Simulation summary

Co3Pt4Cu5 (P3m1), -0.75% axial strain in the [11-20] direction by HSE06 → density of states N(E) averaged over approximately EF ± 0.4 eV 0.344 states/eV per atom, spin polarisation in the vicinity of the Fermi level -9.06 %, largest single-site spin moment (m_max) 2.318 μ_B
LuBiO4 (P21/c) by r2SCAN+D3(BJ) → ΔEf -2.23 eV per atom
Cu5AuSn2 (Amm2), -0.75% (001) biaxial strain by r2SCAN → density of states N(E) averaged over approximately EF ± 0.2 eV 0.245 states/eV per atom, strain energy Es 0.783 meV/atom, average in-plane normal stress (+ tensile, − compressive) -1.090 GPa
SrAlB2O6 (R-3) by WC → density of states N(E) averaged over approximately EF ± 0.2 eV 0.770 states/eV per atom